DFT results

hybrid DFT (HSE06) gives substitutional Ni on the C site in 4H-silicon carbide (4H phase, k site of the C sublattice, net charge +2, off-center relaxation of Ni to a vacancy–interstitial-type geometry) (remark: from a small supercell, whose images affect the defect strongly) an interatomic distance between Ni and the closest of the carbon atoms neighboring it or its unrelaxed position of 2.11 Å, a stretching constant k(Ni–C) for the nearest C among atoms neighboring Ni or its starting site of 4.5 eV/Å², a d(Ni–Si) for the 2 closest Si neighboring Ni or its starting site of 2.11 Å, a Ni–Si bond-stretching force constant k (2 closest Si among the neighbours of Ni and of its original site) of 10.8 eV/Å², a Ni–Si distance for the 3rd nearest Si atom among the neighbors of Ni and of its initial site of 2.13 Å and a Ni–Si stretching force constant for the 3rd nearest Si among the neighbors of Ni and of its initial site of 9.6 eV/Å².